Computed values

When anion dissociation (TiCl3(OAc)⁻ → TiCl2(OAc)⁻ + Cl, gas phase) is calculated with ωB97M-V//ωB97X-D3(BJ) (remark: not checked against measurements; far from the other functionals), the E_diss at 0 K is 4.44 eV.